Calculations on wurtzite cadmium monoxide(11-20) (t<sub>film</sub> = 14.5 Å) with HSE06 hybrid DFT yield an E<sub>surf</sub> of 0.83 J/m^2. Experiment gives CdO (Fm-3m) a mean surface energy of 0.5 J/m² (rough surface enthalpy from heat of dissolution of powder, heat of solution calorimetry).
With PBEsol+D3, we obtain for the (11-20) surface plane of RbCaCl<sub>3</sub> (rubidium calcium trichloride) in R3c (t<sub>film</sub> = 7.5 Å) (remark: doubtful: it includes the strain energy of another functional's geometry) an E<sub>surf</sub> of 0.44 J/m^2.
With r²SCAN+D3(BJ)-ATM, we obtain for Ag<sub>2</sub>Cu<sub>5</sub>(11-20) in R-3m (t<sub>film</sub> = 4.0 Å) an E<sub>surf</sub> of 1.61 J/m^2.
With DFT (PBEsol), we obtain for La<sub>2</sub>Ni<sub>2</sub>Au(110) in Cmmm (t<sub>film</sub> = 11.3 Å) an E<sub>surf</sub> of 1.27 J/m^2.
Calculations on LiAuS<sub>2</sub>(110) in C2/m (t<sub>film</sub> = 12.6 Å) with DFT (PBEsol) yield an E<sub>surf</sub> of 0.71 J/m^2.
With HSEsol, we obtain for SrLa<sub>4</sub>Se<sub>5</sub>(110) in I4/mmm (t<sub>film</sub> = 9.1 Å) (remark: doubtful: it includes the strain energy of another functional's geometry) an E<sub>surf</sub> of 0.55 J/m^2.
With DFT (PBEsol), we obtain for the (10-10) surface plane of KBiS<sub>2</sub> (potassium bismuth disulfide) in P-3m1 (t<sub>film</sub> = 3.5 Å) an E<sub>surf</sub> of 0.53 J/m^2.
Calculations on Pd<sub>4</sub>AuIn(100) in C2/m (t<sub>film</sub> = 12.6 Å) with vdW-DF-C09 (remark: doubtful: it includes the strain energy of another functional's geometry) yield an E<sub>surf</sub> of 1.99 J/m^2.